Simulation summary

r²SCAN+rVV10 gives the reaction HfCp(NMe2)3 → C11H22HfN3* + H* (by C-H scission; HfCp(NMe2)3 = (cyclopentadienyl)tris(dimethylamido)hafnium) at a full inhibitor layer of benzaldehyde (bound by benzaldehyde → C7H5O* + ½ H2; 2.5 per nm²), less one molecule per cell, on clean ruthenium (0001) surface (in-plane cell area 1.57 nm²) (remark: not checked against measurements; an unconfirmed saddle) an energy of the transition state with respect to the separated reactants of -0.51 eV, a transition-state energy relative to the adsorbed state of 0.69 eV and a ΔETS, inhibited minus uninhibited surface, each at its best site of 2.55 eV.
rev-vdW-DF2//r²SCAN+rVV10 gives the reaction MoCl5 → MoCl5* (in which the surface's Si-N bond parts) on amorphous Si3N4 film surface with NH2 and NH site densities of 4.3 and 4.3 nm⁻², respectively (in-plane cell area 1.16 nm²) (remark: r2SCAN+rVV10 missed its lab check on barriers; its edge-sharing tetrahedra may be unusually reactive; one patch of a glass that a learned potential made; the slab has a lower form) an energy of the transition state with respect to the separated reactants of -0.91 eV.
r²SCAN+rVV10 gives the reaction Si-O + NH3 → Si-NH2 + H-O of one molecule with one Si-O bond in amorphous SiO2 of ordinary density, built by bond switching (mean over 3 typical bonds) (remark: barely checked against measurements; the glass is a bond-switching model; probably about 0.2 eV too low, to judge by coupled cluster on molecules; at some sites the attacked bond doesn't fully break) an ETS (vs. free gas + empty glass) of 1.85 eV.
RPBE//r²SCAN+rVV10 predicts that the reaction Mo(CO)6 → Mo(CO)5* + CO (neutral ligand's displacement) on hydroxylated monoclinic-phase HfO2 (-111), OH site density 2.3 per nm² terminal plus 2.3 per nm² bridging (in-plane supercell area 1.31 nm²) (remark: not checked against measurements; the barrier may be largely the molecule's release from another site) has an ETS − E(separated reactants) of 1.90 eV and a reverse barrier from the adsorbed products of 0.12 eV.